Calculated properties

ZrTi3Si4 (Cmc21), Al substituting for Si (site 3 of 3), 1 in 16 by PET-OMat-S (machine-learned potential) => substitutional energy 0.83 eV
coesite (silica) (C2/c, #15), gallium at the silicon position (Ga_Si) (site 2 of 2), 1-in-8 replacement by DFT-PBEsol => substitutional energy 5.64 eV
PaIr₃ (P4/mmm, #123), silver at the iridium position (Ag_Ir) (site 2 of 2), (001)-oriented, in-plane biaxial strain of +2.4%, 1 of 24 sites doped by DFT-r2SCAN (remark: doubtful) => substitutional energy 1.39 eV
CuAu-I-type GaSb₀.₅As₀.₅, selenium at the antimony position (Se_Sb), 1-in-8 replacement by DFT-PBE (remark: doubtful) => substitutional energy -0.33 eV
Zn4SnSiO8 (F-43m), H substituting for O (1-fold site), 1 in 32 by r²SCAN+rVV10 (remark: doubtful: it includes the strain energy of another functional's geometry) => substitutional energy 4.97 eV
ordered Cs₀.₅Rb₀.₅InTe₂ (C2, #5), selenium at the tellurium position (Se_Te) (site 2 of 2), 1-in-16 replacement by DFT-PBEsol => substitutional energy -0.38 eV
PtAl₂ (platinum dialuminide) (I4/mmm, #139), copper at the platinum position (Cu_Pt), (001)-oriented, in-plane biaxial strain of +1%, 1 of 8 sites doped by PET-OMat-S (machine-learned potential) => substitutional energy 2.15 eV
ordered Cd₀.₅Hg₀.₅Se₀.₂₅Te₀.₇₅ (P3m1, #156), iodine at the selenium position (I_Se), 1-in-4 replacement by MACE-MPA-0 (machine-learned potential) => substitutional energy -0.17 eV